| crystal | space group | system | functional | change in electron potential energy across the fault in the direction of the cation face [eV] |
|---|---|---|---|---|
| SiC | P63mc | stacking fault (4,3) on (0001), 6H polytype, Zhdanov numbers counted towards the Si face | PBEsol on r²SCAN geometries | -0.044 |